Simulation summary

4H-carborundum (P6₃mc), substitutional Fe impurity at the Si site (Fe_Si), 4H polytype, charge -2, spin 2, on the hexagonal site of Si, about Cs symmetry, nucleus: C with 3 Si at 1.82 to 1.83 Å and 1 Fe at 2.04 Å, 2.04 Å from the atom with the most spin; DD-PBE0 on HSE06 geometries (remark: sensitive to the k-mesh); isotropic ¹³C hyperfine coupling a -2.87 MHz; axial ¹³C hyperfine coupling b (A∥ = a + 2b) 1.80 MHz; net spin on the atom (in its Voronoi cell) 0.066 electrons
cubic carbon (C) (Fd-3m), substitutional F dopant (F_C), charge -2, spin 1/2, about Cs symmetry, nucleus: C with 4 C at 1.53 to 1.55 Å, 3.7 Å from the atom with the most spin; DD-PBE0 on HSE06 geometries; isotropic ¹³C hyperfine coupling a 12.9 MHz; axial ¹³C hyperfine coupling b (A∥ = a + 2b) 0.81 MHz; net spin on the atom (in its Voronoi cell) 0.006 electrons